First-principles data

r2SCAN+rVV10 gives IrAg2BaBr8 (P-1, #2) an avg. Bader charge (Ag) of 0.53 e, an avg. Bader charge (Ba) of 1.57 e, an avg. Bader charge (Ir) of 0.74 e and an avg. Bader charge (Br) of -0.42 e.

DFT-r2SCAN gives Zn6Pd3Mg2 (P-1, #2) an avg. Bader charge (Mg) of 1.57 e, an avg. Bader charge (Pd) of -1.01 e and an avg. Bader charge (Zn) of -0.02 e.

DFT-r2SCAN gives Al4MgSc5 (P4/mmm, #123) an avg. Bader charge (Sc) of 1.23 e and an avg. Bader charge (Al) of -1.48 e.

r2SCAN+rVV10 predicts that CaSc5Bi6 (C2/m) has an avg. Bader charge (Ca) of 1.36 e, an avg. Bader charge (Sc) of 1.55 e and an avg. Bader charge (Bi) of -1.52 e.